DFT results

Within r²SCAN+rVV10, LaSeF(10-10) covered by Ti2C(100) (remark: this method failed a lab check: work of separation) is found to have a separation work of 0.91 J/m².
Ni3Ge(100) covered by HoS(100) was studied in r²SCAN+rVV10, where its separation work equals 3.05 J/m², its minimum distance across the interface d_min equals 2.30 Å and its work function of HoS minus that of Ni3Ge equals -2.68 eV.
Au(111) on YAlO3(001) (orthorhombic perovskite structure) was studied in r²SCAN+rVV10 (remark: this method failed a lab check: a work of adhesion's change between two substrates), where its ideal work of separation (W_sep) equals 0.87 J/m², its work of adhesion (limited to the metal's work of cohesion) equals 0.87 J/m² and its equilibrium wetting angle θeq equals 107 degrees.
Sb2Te3(0001) covered by Ag3AsS4(010) was studied in r²SCAN+rVV10, where its separation work equals 0.30 J/m², its minimum distance across the interface d_min equals 3.38 Å and its interfacial dipole energy equals 0.35 eV.
Within r²SCAN+rVV10, CaZnF4(001) covered by SrMg(100) (remark: this method failed a lab check: work of separation) is found to have a separation work of 1.54 J/m².
MgTi2O5(001) covered by SrCaSi(100) was studied in r²SCAN+rVV10, where its separation work equals 1.21 J/m², its minimum distance across the interface d_min equals 2.24 Å and its interfacial dipole energy equals -1.90 eV.
Within r²SCAN+rVV10, P-4m2 AlInAs2(112) [zincblende (110)] on Fd-3m Ge(110), fit 2 is found to have a separation work of 1.99 J/m², a closest atomic contact across the interface of 2.45 Å and a dipole at the interface of -0.29 eV.
Ag3AsS3(11-20) covered by CuSe2(101) was studied in r²SCAN+rVV10 (remark: this method failed a lab check: work of separation), where its separation work equals 0.46 J/m².
Ba2PdF6(100) covered by RuO2(110) was studied in r²SCAN+rVV10 (remark: this method failed a lab check: work of separation), where its separation work equals 1.95 J/m².
Ti2AlC(0001) covered by Ta(111) was studied in r²SCAN+rVV10, where its separation work equals 4.09 J/m², its minimum distance across the interface d_min equals 2.60 Å and its work function of Ta minus that of Ti2AlC equals -0.88 eV.
SrAs(10-10) covered by HfN(100) was studied in r²SCAN+rVV10 (remark: this method failed a lab check: work of separation), where its separation work equals 1.36 J/m².
Within r²SCAN+rVV10, N-terminated ε-Fe2N-type Ta2N(−12−11) covered by Sb(0001) is found to have an ideal work of separation (W_sep) of 1.18 J/m², an equilibrium wetting angle θeq of 0 degrees and an interfacial separation of 1.69 Å.
K2PtCl4(111) covered by SnO2(100) was studied in r²SCAN+rVV10, where its separation work equals 0.39 J/m², its minimum distance across the interface d_min equals 2.69 Å and its interfacial dipole energy equals 0.88 eV.
HfRu(110) covered by CoPt(100) was studied in r²SCAN+rVV10, where its separation work equals 4.89 J/m², its minimum distance across the interface d_min equals 2.62 Å and its work function of CoPt minus that of HfRu equals 0.24 eV.
Within r²SCAN+rVV10, SrCaSn(001) covered by RbPrSe2(0001) is found to have a separation work of 0.58 J/m², a minimum distance across the interface d_min of 3.08 Å and an interfacial dipole energy of -3.06 eV.
Re-terminated rhenium diboride-type ReB2(0001) covered by Ru(0001) was studied in r²SCAN+rVV10, where its ideal work of separation (W_sep) equals 5.44 J/m², its work of adhesion (limited to the metal's work of cohesion) equals 5.44 J/m² and its interfacial separation equals 2.30 Å.
Within r²SCAN+rVV10, 4H SiC(11-20) covered by TiAl3(112) (remark: this method failed a lab check: work of separation) is found to have a separation work of 3.00 J/m².
CaMg2N2(10-11) covered by ZnSe(110) was studied in r²SCAN+rVV10, where its separation work equals 0.56 J/m², its minimum distance across the interface d_min equals 1.96 Å and its interfacial dipole energy equals 1.47 eV.
Within r²SCAN+rVV10, Pnma Ru4Si3(001) on Fm-3m Ca(100) is found to have a separation work of 2.74 J/m², a minimum distance across the interface d_min of 2.80 Å and a work function of Ru4Si3 minus that of Ca of 1.82 eV.
P-6m2 WC(10-10) on Fm-3m HgPo(100) was studied in r²SCAN+rVV10, where its separation work equals 1.36 J/m², its minimum distance across the interface d_min equals 2.29 Å and its work function of WC minus that of HgPo equals 0.84 eV.
TaN(10−11) (ε-TaN type) covered by Ga(010) was studied in r²SCAN+rVV10, where its ideal work of separation (W_sep) equals 2.12 J/m², its work of adhesion (limited to the metal's work of cohesion) equals 2.12 J/m² and its interfacial separation equals 1.53 Å.
Within r²SCAN+rVV10, Cu2CdSnS4(001) covered by Mg3Sb2(0001) is found to have a separation work of 0.73 J/m², a minimum distance across the interface d_min of 2.52 Å and an interfacial dipole energy of -0.21 eV.
Within r²SCAN+rVV10, PtGeSe(010) covered by Ni3P(100) (remark: this method failed a lab check: work of separation) is found to have a separation work of 1.83 J/m².
In4Te3(010) covered by Zn(0001) was studied in r²SCAN+rVV10 (remark: this method failed a lab check: work of separation), where its separation work equals 0.33 J/m².